DFT results

| formula | symmetry | case | functional | ε_static as supplied to AMSET | effective polar optical phonon energy [meV] |
|---|---|---|---|---|---|
| CuGaSnTe4 | I-4, #82 | temperature: 600, bands: hse06, carriers: electrons, doping: 19 | phonons at Γ and the response to a field (r2SCAN) | 14.3 | 20 |
| sulvanite-type copper tantalum telluride | - | temperature: 600, bands: hse06, carriers: electrons, doping: 19 | phonons at Γ and the response to a field (r2SCAN+rVV10) | 9.2 | 17 |